Computed values

LaScAl4 (space group F-43m, cubic) by LAK -> enthalpy of formation -0.47 eV/atom
RhGaSe3 (space group P2_1/m, monoclinic), 2D slab, layer count 1 by PET-OMAD-S+D3(BJ) (machine-learned potential) -> enthalpy of formation -0.31 eV/atom
Zr3TiS4Se4 (space group Cm) by optB86b-vdW (remark: doubtful: it includes the strain energy of another functional's geometry) -> enthalpy of formation -1.47 eV/atom
Hf8Zr3TiN4 (space group C2/m, monoclinic) by DFT-r2SCAN -> enthalpy of formation -1.02 eV/atom